Calculated properties

compound  case  theory  remark  result
Si(111), with one H on each top Si atom  etch step (*Si)SiH(OH)2 + HF(g) → *SiH + SiHF(OH)2(g) (HF breaking the last Si-Si back bond), 1.15 nm² cell  transition-state theory on HSE06-D3(BJ)//r²SCAN+rVV10  r2SCAN+rVV10 missed its lab check on barriers  log₁₀[r(1 Torr, 25 °C)/s⁻¹] for reaction from the gas phase (r per free site) -17.8; log₁₀[r(1 Torr, 250 °C)/s⁻¹] for reaction from the gas phase (r per free site) -9.2; log₁₀[r(1 Torr, 600 °C)/s⁻¹] for reaction from the gas phase (r per free site) -4.6; log10 of the rate constant in s⁻¹ for passage from the adsorbed state through the TS at 25 °C -14.2; log10 of the rate constant in s⁻¹ for passage from the adsorbed state through the TS at 250 °C -2.8; log10 of the rate constant in s⁻¹ for passage from the adsorbed state through the TS at 600 °C 3.3
(001)-oriented silicon with a chemisorbed hydrogen adlayer (2×1 reconstruction)  reaction GeCl2(g) + H* → GeHCl2* (insertion in a surface bond) at a surface Ge atom next to Si, 2.36 nm² supercell  transition-state theory on RPBE//r²SCAN+rVV10  not checked against measurements  log10 of the pseudo-first-order rate constant (s⁻¹) for reaction of a free site with the gas at 1 Torr and 400 °C -9.3; log10 of the pseudo-first-order rate constant (s⁻¹) for reaction of a free site with the gas at 1 Torr and 600 °C -6.8; log10 of the pseudo-first-order rate constant (s⁻¹) for reaction of a free site with the gas at 1 Torr and 800 °C -5.2; log10 of the pseudo-first-order rate constant (s⁻¹) for reaction of a free site with the gas at 1 Torr and 1000 °C -4.1
OH-covered SiO<sub>2</sub> (101) surface (α-cristobalite model) with 4.9 (Si-O)3Si-OH groups per nm²  etch step (*O)2Si(OH)2 + H3PO4(g) → (*O)Si(OH)2(OPO(OH)2) + *OH (H3PO4 breaking the Si-O back bond; once the site has reacted with 1 H2O), 1.63 nm² surface cell  transition-state theory on ωB97M-V//r²SCAN+rVV10  r2SCAN+rVV10 missed its lab check on barriers; a higher saddle may lie on the way; the saddle may be that of another motion  log10 of the rate of passing over the activation barrier in s⁻¹ per available site, gas reactant at 1 Torr, 600 °C -0.6; lg(k/s⁻¹) at 25 °C, reactant already adsorbed -9.4; lg(k/s⁻¹) at 250 °C, reactant already adsorbed -0.3; lg(k/s⁻¹) at 600 °C, reactant already adsorbed 4.5